DFT results

Compound & Symmetry & Case & Theory & Remark & Scandium-45 isotropic hyperfine constant [MHz] & b(⁴⁵Sc) (where A$_{∥}$ = a + 2b) [MHz] \\
\hline
4H-SiC & P6$_{3}$mc, no. 186 & substitutional scandium impurity at the silicon site paired with a substitutional arsenic impurity at the silicon site (ScSi–AsSi), 4H polytype, charge +1, spin 1/2, on the hexagonal site of Si and the quasi-cubic site of Si, about Cs symmetry, nucleus: Sc with 5 C at 2.09 to 2.89 Å, part of the defect, 2.16 Å from the atom with the most spin & PBEsol on HSE06 geometries & transition-metal guests' couplings missed their lab check & 3.52 & 22.1 \\
wurtzite GaN & P63mc & Sc on Ga's site next to a vacancy of N, charge +2, spin 1/2, about Cs symmetry, nucleus: Sc with 3 N at 2.02 to 2.05 Å, part of the defect and with the most spin & PBEsol on HSE06 geometries & transition-metal guests' couplings missed their lab check & 151 & 17.3 \\